Computed values

C₂H₄N₂Te₂ (P2₁/c), keeping the C₂H₄N₂Se₂ lattice; r²SCAN (remark: doubtful); hole effective mass mh* harmonically averaged over directions: 0.777 m0
Mg3Cd2HgSe6 (P3m1); BLYP; hole effective mass mh* harmonically averaged over directions: 0.305 m0